Calculated properties

| Formula | System | Theory | Angle between ⟨110⟩ and the displacement of the defect Si atom [degrees] |
|---|---|---|---|
| zinc-blende indium phosphide | Si incorporated on the In sublattice next to a P vacancy (Si_In–V_P), charge +1, Cs symmetry, local vibrational mode: the 3rd highest of 5, in a phonon gap | r²SCAN | 1 |